Computed values

| Compound | Space group | System | Theory | Remark | Result |
|---|---|---|---|---|---|
| tetragonal Nb4N3 | I4/mmm | Pt hopping between interstitial positions | r²SCAN | not checked against measurements | in-plane migration barrier, (001) plane 3.31 eV; Em (3D), upper bound 3.96 eV; dissolution energy of Pt at the rate-limiting saddle point (reference: bulk platinum) 7.20 eV |
| Zr | P63/mmc | La migration by the vacancy mechanism, on Zr's site, paired with a vacancy of Zr | optB86b-vdW on r²SCAN geometries | not checked against measurements | migration energy for three-dimensional diffusion 0.79 eV; peak energy of the highest impurity–vacancy exchange step, measured from the most strongly bound impurity–vacancy pair 0.81 eV; impurity–vacancy binding energy (positive if attractive) 0.44 eV |
| Si2N2O | Cmc21 | Zr migration by the interstitial mechanism, path: the lowest for long-range travel along one line, charge +2 | r²SCAN | not checked against measurements | migration energy 1.23 eV; migration volume (positive if pressure raises the barrier) 3.6 Å^3 |
| tetragonal tungsten silicide | I4/mmm | Fe diffusing by the vacancy mechanism, on W's site, paired with a vacancy of W | PBEsol on r²SCAN geometries | not checked against measurements; an upper bound; activation energies built on it missed their lab check | in-plane migration barrier, (001) plane 6.78 eV; Em (3D), upper bound 7.57 eV; peak energy of the highest impurity–vacancy exchange step, measured from the most strongly bound impurity–vacancy pair 5.37 eV |